Calculated properties

the gas-phase dissociative ionization e⁻ + AlF(OH)2 → AlF(OH) + OH⁺ + 2 e⁻ by r²SCAN-D4//ωB97X-D3(BJ) (remark: not checked against measurements) => thermochemical threshold energy at 0 K 18.26 eV
dissociative electron attachment to gas-phase SiFBrI yielding SiBrI⁻ + F by CCSD(T)//ωB97X-D3(BJ) (remark: not checked against measurements) => thermochemical threshold energy at 0 K 3.04 eV
gas-phase dissociative electron attachment e⁻ + HfCp(NMe2) → HfCp⁻ + NMe2 by PBE0-D3(BJ)//ωB97X-D3(BJ) (remark: not checked against measurements) => thermochemical threshold energy at 0 K 3.28 eV
GeH2(NH2)⁻ + NH2 channel of dissociative attachment to GeH2(NH2)2 in the gas phase by ωB97M-V//ωB97X-D3(BJ) (remark: not checked against measurements) => thermochemical threshold energy at 0 K 2.16 eV